Task: estimate the r2SCAN meta-GGA result for CoMnB₂ in Pmc2₁.
Answer: DOS within ~0.4 eV of EF 0.447 states/eV per atom, spin polarization around the Fermi energy -45.44 % and maximum local spin moment 2.188 μ_B